Simulation summary

Ag₂ZnIn (space group I4/mmm, No. 139), (100) slab, slab thickness = 6.2 Å / PBEsol / surface energy σ 0.9 J/m^2
Cs₂LiSb (space group Cmcm, No. 63), (010) slab, slab thickness = 21.8 Å / HISS (remark: doubtful: it includes the strain energy of another functional's geometry) / surface energy σ 0.4 J/m^2
PtPd₂Al (space group I4/mcm, No. 140), (101) slab, slab thickness = 4.4 Å / EAM (force field) (remark: doubtful) / surface energy σ 1.6 J/m^2
RhNi₃ (space group I4/mmm, No. 139), (100) slab, slab thickness = 3.5 Å / vdW-DF2 (remark: doubtful: it includes the strain energy of another functional's geometry) / surface energy σ 1.6 J/m^2
CoNiCu₃Al₅ (space group P4mm, No. 99), (110) slab, slab thickness = 8.2 Å / PET-OMat-S (machine-learned potential) / surface energy σ 1.3 J/m^2
Ba₄Mg₅Y (space group P4/mmm, No. 123), (110) slab, slab thickness = 8.7 Å / PBEsol / surface energy σ 0.5 J/m^2
Nb₃WMo₆ (space group P2₁/m, No. 11), (010) slab, slab thickness = 6.7 Å / r²SCAN / surface energy σ 3.0 J/m^2
Rb₃HCl₂ (space group P3̄m1, No. 164), (101̄0) slab, slab thickness = 11.7 Å / HSE06 / surface energy σ 0.3 J/m^2